Ca2NiGe2 in C2/m by r2SCAN => net moment 0.00 μB/atom